Calculated properties

At the r²SCAN+rVV10 level, the (11-2) surface of ReTcSe2S2 [P-1] shows a surface energy of 0.71 J/m².